{"compound": "hydrogen-passivated silicon (110) surface outside the reaction site", "system": "reaction I* + H* → HI(g) (recombinative desorption) at two bonded surface atoms (Si-I and Si-H), 1.25 nm² surface cell", "method": "rev-vdW-DF2//r2SCAN+rVV10", "remark": "r2SCAN+rVV10 missed its lab check on barriers; other bonds change too", "reverse barrier (from the adsorbed products) [eV]": 0.21, "overall barrier (largest rise from any state to a later one, desorption included) [eV]": 3.10}
{"compound": "amorphous oxide with a metal composition of In:Ga:Zn = 4:2:3", "system": "Zn atom (bonded to 4 O; to 5 O without the defect; 3.96 Å from the defect) at interstitial H (charge -1; as a hydroxyl; nearest metals In at 2.3 Å, Zn at 2.5 Å, In at 2.6 Å, Zn at 2.8 Å and In at 2.9 Å)", "method": "HSE06 on r2SCAN geometries", "remark": "such values missed their lab check; a learned potential made the glass; metals trap two of the electrons, and in HSE06 such forms are almost never as stable as charge +1; includes a lasting rearrangement of the glass; the sign means little, as η is near 1", "quadrupole coupling C_Q of ⁶⁷Zn [MHz]": -19.6}
{"compound": "HI(ads) → H(ads) + I(ads) on Ru(0001) with 5.9 I atoms per nm² preadsorbed", "system": "surface cell area 1.02 nm²", "method": "r2SCAN+rVV10//rev-vdW-DF2", "remark": "not checked against measurements", "reaction energy (each species adsorbed separately) [eV]": -1.19}
{"compound": "a-InGaZnO₄ (cooling rate 270 K/ps)", "system": "In atom (bonded to 6 O; 3.39 Å from the defect) at interstitial H (charge -1; as a hydroxyl; nearest metals Zn at 2.6 Å, In at 2.6 Å, In at 2.7 Å, Ga at 3.0 Å and In at 3.4 Å)", "method": "LAK on r2SCAN geometries", "remark": "such values missed their lab check, which had only other elements; a learned potential made the glass; metals trap two of the electrons, and in HSE06 such forms are almost never as stable as charge +1", "quadrupole coupling C_Q of ¹¹⁵In [MHz]": -91}
{"compound": "the gas-phase reaction HfCpCl3 + SiH(OSiH3)3 → HfHCpCl2 + SiCl(OSiH3)3", "system": "second reactant: a molecular model of a hydride; surface modeled: silica", "method": "r2SCAN-D4//ωB97X-D3(BJ)", "remark": "not checked against measurements", "reaction enthalpy at 298 K [kJ/mol]": 86.9}
{"compound": "β-Si₃N₄(0001) covered with NH₂ (6.0 nm⁻²) and NH (6.0 nm⁻²)", "system": "band of the bend of NH bonded to two Si (3 modes per cell) at the reacting site before the step N-H* + Hf(OMe)4 → N-Hf(OMe)3* + MeOH, cell area 1.5 nm²", "method": "r2SCAN+rVV10", "remark": "such values missed their lab check in r2SCAN+rVV10", "harmonic wavenumber of the band's lowest mode [cm-1]": 1208, "harmonic wavenumber of the band's highest mode [cm-1]": 1229, "harmonic wavenumber (as seen by a field normal to the surface) [cm-1]": 1226, "harmonic wavenumber (as seen by a field parallel to the surface) [cm-1]": 1214}
{"compound": "Li_i in amorphous Al₂SiO₅", "system": "cell average, taking the minimum-energy configuration from each cell", "method": "r2SCAN+rVV10 on r2SCAN geometries", "remark": "not checked against measurements; a learned potential made the glass; charge or spin leaves the guest in some cells", "transition level above valence band (+1/0) [eV]": 4.28}
{"compound": "HfO₂ (amorphous, 6.7 surface OH per nm²)", "system": "O atom (bonded to C, and to Hf of the surface) of intact adsorbed benzaldehyde, adsorbed at a surface density of 0.84 × 10¹⁴ per cm²", "method": "r2SCAN+rVV10", "remark": "one small patch, and a learned potential made the glass", "bond length O-C [Å]": 1.23, "bond length O-Hf (to the surface) [Å]": 2.36, "height above the adsorbate-free surface's top heavy atom [Å]": -1.5}
{"compound": "ScSi", "space_group": "Cmcm", "system": "(131) slab, outer planes as cut: Sc/Sc/Si2/Sc at depths of 0.0/1.4/1.7/2.1 Å, axes: 4.0 × 9.9 × 3.7 Å", "method": "rev-vdW-DF2", "remark": "not checked against measurements", "surface energy (at mid-range chemical potentials) [J/m2]": 2.13, "surface energy (Si-poor limit) [J/m2]": 1.88, "surface energy (Si-rich limit) [J/m2]": 2.39}
{"compound": "HfO₂/SiO₂/Si(001)", "system": "added As atom (bonded to 1 O at 1.83 Å and 2 Si at 2.38 to 2.39 Å; 0.5 Å into the Si from the Si/SiO2 interface at the channel's upper face) at a Si dangling bond (backed by two Si and one O) with As in place of the Si (charge 0; 0.5 Å into the Si from the Si/SiO2 interface at the channel's upper face) in a stack", "method": "PBEsol ΔSCF on HSE06 geometries", "remark": "atoms' shifts narrowly missed their lab check; one small model of the interface", "difference of the As 3d binding energy from that of gaseous AsH3 (the solid's counted from the valence band maximum of Si, and the gas's from the vacuum level) [eV]": -7.02}
{"compound": "polar o-phase (Pca21) ZrO₂ (011) film with 8 layers of metal ions and vacuum on both sides", "system": "polar c axis, 3 O adsorbed as peroxide per 38 Å² cell on each surface", "method": "one-shot HSE06 on r2SCAN+rVV10 orbitals and geometries", "remark": "not checked against measurements; includes the effect of the field from its faces' net charge", "excess energy per surface area (mean of both faces, relative to the crystal and free O2 at 0 K) [J/m²]": 2.301, "energy relative to the bulk monoclinic (P21/c) phase and free O2 at 0 K [meV per cation]": 741.5}
{"compound": "tetrakis(dimethylamido)hafnium adsorbed on bare W(110)", "system": "associative (non-dissociative) adsorption at 0.88 nm⁻²", "method": "r2SCAN+rVV10", "remark": "this method missed its lab check; at best metastable, as a reacted form is lower in r2SCAN+rVV10", "adsorption energy (negative if bound) [eV]": -4.01}